RDA (RbH2AsO4) in I-42d by r2SCAN meta-GGA -> density 3.35 g/cm³, energy above competing phases 12 meV/atom, cohesive energy 3.91 eV/atom; vs expt.: density 3.28 g/cm³ (single crystal)
corundum-type Mg4Ta2O9 in P-3c1 by r2SCAN meta-GGA -> density 6.20 g/cm³, energy above competing phases -24 meV/atom, cohesive energy 6.32 eV/atom
TaMnP in Pnma by DFT (PBE) -> density 11.38 g/cm³, energy above competing phases -47 meV/atom, cohesive energy 5.95 eV/atom, states at Fermi level 0.69 per eV per atom
YBe2Si2 in I4/mmm, nonmagnetic calculation by r2SCAN meta-GGA -> density 3.67 g/cm³, cohesive energy 4.55 eV/atom, states at Fermi level 0.33 per eV per atom